Simulation summary

When the (100) surface of SrCa4Au2 in P21/m (7.6 Å film) is calculated with LDA, the calculated band gap is 0.0 eV. When the Ge_Sb defect in trigonal cesium rubidium cadmium antimonide CsRbCd2Sb2 in P-3m1, #164 (1/8 substitution) is calculated with LDA (remark: doubtful: the run may have ended in a false, metastable or unconverged electronic or spin state), the net spin magnetization integrated over the cell is 0.000 μ_B and the largest atomic spin magnetic moment is 0.000 μ_B.